First-principles data

We ran GGA-PBEsol on Ca2SbI in P3m1 and found that its energy of formation is -1.30 eV/atom. When ordered In0.5Ga0.5Sb in F-43m is calculated with r²SCAN+D4 (remark: doubtful: it includes the strain energy of another functional's geometry), the energy relative to the P-4m2 order is 6.911 meV/atom. We ran GGA-PBEsol on rock-salt silver(I) chloride in Fm-3m (shear strain of +4.5% between the [001] and [110] directions) and found that its mean distance to the nearest neighbour is 2.723 Å, its shortest distance from Ag to its first shell of neighbours is 2.723 Å and its longest distance from Ag to its first shell of neighbours is 2.723 Å. We ran GGA-PBEsol on PbHgSeTe in R3m (at 1.5 GPa) and found that its density of states within about 0.2 eV of the Fermi level is 0.287 states/eV per atom and its mean Fermi velocity is 6.243 10⁵ m/s. We ran GGA-PBE on YLuSi2O7 in C2 (+1.6% uniaxial strain along [001]) and found that its mean electron mass is 0.49 m_e. When Be3ZnO4 in Amm2 is calculated with r²SCAN (remark: doubtful: it includes the strain energy of another functional's geometry), the energy of formation is -2.55 eV/atom. We ran GGA-PBE on TiCoCu2 in Pmmm (+1.5% axial strain along [100] at fixed cross-section) and found that its mean distance to the nearest neighbour is 2.404 Å, its shortest distance from Co to its first shell of neighbours is 2.449 Å and its longest distance from Co to its first shell of neighbours is 2.646 Å. We ran GGA-PBE on tantalum(V) oxide (Ta2O5) in Cmmm ([010] axis strained uniaxially by +2%) (remark: without LO-TO splitting) and found that its top optical phonon is 803 cm-1. When Ga3AlN4 in P3m1 (-1.6% uniaxial strain along [0001]) is calculated with GGA-PBEsol, the hole mass (harmonic mean over directions) is 0.500 m_e, the energy relative to the unstrained cell is 3.135 meV/atom and the uniaxial stress, positive in tension is -5.495 GPa. We ran SCAN on SnCdO2 in P4mm and found that its hole mass (harmonic mean over directions) is 0.704 m_e. We ran HSE on a 2D sheet of PbSnO2 (uniaxial strain ε_yy = +0.5%, y in-plane and ⊥ shortest lattice vector) and found that its theoretical smallest direct gap is 3.398 eV. We ran PBE0@PBE on PbGe3Si2N8 in Pm and found that its theoretical smallest direct gap is 3.161 eV. We ran LDA on VTa3Si4 in Pmmm and found that its theoretical band gap is 0.00 eV. When CdMnPI in Cm (-2% biaxial strain in the (001) plane) is calculated with GGA-PBEsol (remark: doubtful), the energy relative to the unstrained cell is 3.283 meV/atom. We ran HSE06@PBE on ordered Ge0.5Si0.5O2 in P321 (P321 ordered phase, 25% dissimilar pairs) and found that its theoretical band gap is 5.86 eV. We ran SevenNet-l3i5 (machine-learned potential) on CuGeAlAs2 in Pmmm and found that its lowest optical phonon at the zone centre (negative if imaginary) is -49.36 cm⁻¹. When hcp elemental silver in P63/mmc ((0001)-plane biaxial strain: -1.2%) is calculated with GFN1-xTB (tight binding) (remark: without LO-TO splitting), the top optical phonon is 158 cm-1. When Bi2SbTe3 in P-3m1 ((0001)-plane biaxial strain: -2.4%) is calculated with r²SCAN, the volume is 32.9 Å³/atom. When ordered Cd0.25Zn0.75O in P-43m is calculated with MACE-MPA-0+D3(BJ) (machine-learned potential), the lowest optical phonon at the zone centre (negative if imaginary) is 91.90 cm⁻¹. We ran GGA-PBE on Zn2SnGeO6 in R3 ((0001)-plane biaxial strain: -0.75%) and found that its lattice constant a is 5.176 Å, its lattice constant c is 13.85 Å, its density is 6.483 g/cm³, its mean distance to the nearest neighbour is 1.958 Å, its shortest distance from Zn to its first shell of neighbours is 1.991 Å and its longest distance from Zn to its first shell of neighbours is 2.008 Å. When CuCo7 in Cmm2 is calculated with EAM (force field) (remark: without LO-TO splitting), the top optical phonon is 316 cm-1. When Na2CaZrO4 in P1 is calculated with r²SCAN (remark: doubtful: it includes the strain energy of another functional's geometry), the energy of formation is -2.92 eV/atom. We ran PET-MAD-S 1.6 (machine-learned potential) on tetragonal tungsten silicide and found that its energy of formation is -0.31 eV/atom. Experiment gives it a formation enthalpy of -0.318 eV/atom (C11 tetragonal). When fcc titanium is calculated with r²SCAN, the bulk modulus is 112 GPa. Measurements on Ti (hcp, P63/mmc) find a bulk modulus of 108 GPa. We ran GGA-PBE on InAlMgO4 in R3m and found that its energy of formation is -2.37 eV/atom. We ran HSE06@PBE on carbon dioxide (CO2) in P6322 and found that its theoretical band gap is 7.86 eV. When PtCu2Al in R-3m is calculated with EAM (force field) (remark: doubtful: it relaxed to a cell whose proportions differ from the given one's by over 8%), the lowest optical phonon at the zone centre (negative if imaginary) is 67.75 cm⁻¹. We ran HSE on potassium chloroplatinite (K2PtCl4) in P4/mmm and found that its theoretical smallest direct gap is 3.410 eV. We ran rigid-ion Morse (force field) on Ba2SnTiO6 in P4/mmm ((001)-plane biaxial strain: +1.6%) and found that its energy relative to the unstrained cell is 5.325 meV/atom and its mean in-plane stress, positive in tension is 3.864 GPa. We ran GGA-PBE on FeNi3B3 in Cc ((001)-plane biaxial strain: +0.8%) and found that its net moment is 0.18 μB/atom. When RuCoAl2 in Fm-3m ([111] axis strained uniaxially by -0.8%) is calculated with GGA-PBEsol, the volume is 12.2 Å³/atom. When BaRu2Bi2 in I4/mmm is calculated with LDA, the density of states within about 0.2 eV of the Fermi level is 0.413 states/eV per atom.